Simulation summary

PBEsol gives a hexagonal AlTiSiN(10-10) slab (P63mc) (film thickness 12.3 Å) (remark: doubtful: a label or description may not fit the structure that was computed) a work function φ of 3.97 eV.
GAM gives Mn2TiS4 (Cm) a total magnetic moment per atom of 0.87 μ_B/atom.
PBEsol gives O-site Se (next to 1 Nb and 2 Ru) in tetragonal RuNbO4 (P-421m) (substituted fraction x = 1/16) a DOS within ~0.4 eV of E_F of 0.352 states/eV per atom.
HISS gives a hexagonal InBiO2(10-10) slab (P63/mmc) (film thickness 5.8 Å) (remark: doubtful) a DOS within ~0.2 eV of E_F of 0.159 states/eV per atom.
HSE06 predicts that a monoclinic Hf4NbC2N3(010) slab (Cm) (film thickness 4.5 Å) has a work function φ of 2.47 eV.
PBEsol gives Au-site Pt (site 1 of 3) in triclinic ScAu3O6 (P-1) (substituted fraction x = 1/9) a calculated maximum bandgap in the neighbourhood of the Fermi energy of 0.527 eV and a calculated electronic gap between occupied and empty levels of 0.000 eV.
r2SCAN gives Ti-site Hf in rhombohedral TiBiAl2O6 (R3) (substituted fraction x = 1/4) a lattice parameter a of 5.218 Å, a c of 13.26 Å, a mean distance between the dopant and its 6 nearest neighbours of 2.127 Å and a volume change per atom of 0.938 %.
rVV10 gives a neutral P vacancy (site 1 of 2) in triclinic P2S7 (P-1) (calculated in a cell of 36 atoms) a total magnetic moment per cell of 1 μB and a largest local magnetic moment (spin contribution) of 0.292 μB.